First-principles data

Calculations on NbZr2Sb (space group Ama2) with DFT (PBEsol) yield a lowest zone-center optical phonon frequency (negative if imaginary) of 71.55 cm-1. With MACE-MPA-0 (machine-learned potential), we obtain for PbAg2Br4 (space group C2/m) (under biaxial strain of -0.75% in the (010) plane) (remark: without LO-TO splitting) a highest phonon wavenumber at q = 0 (without LO–TO splitting) of 152 cm-1. Calculations on ordered Hf0.2Zr0.8S0.6Se1.4 (space group P3m1) (uniaxial strain ∥ [11-20]: +3%) with r²SCAN+D3(BJ) yield a lowest zone-center optical phonon frequency (negative if imaginary) of 12.94 cm-1. With DFT-LDA, we obtain for L10 GaTi (space group P4/mmm) a ΔHf of -0.6 eV atom⁻¹.